compound; case; functional; remark; ΔG of TS5 (Ge–O cleavage) vs. separated reactants at 25 °C [kJ/mol]; Gibbs free energy of the product complex relative to the separated reactants at 25 °C [kJ/mol]
hydrolytic Ge–O scission in aqueous acid (H3O⁺) of the GeF3-OSiH3 cluster representing the oxide of SiGe; associative pathway, 3 additional explicit waters, etchant concentration 1 mol/L; ωB97M-V/SMD//B3LYP-D4; this method missed its lab check; 42.2; -4.6
aqueous-phase attack of H2O on the oxide of SiGe (modeled by the Ge(OH)F2-OSiH3 cluster) with rupture of the Ge–O bond; neat H₂O, associative path, 3 added explicit H₂O; LC-ωPBE-D3(BJ)/SMD//B3LYP-D4; this method missed its lab check; 17.3; 2.9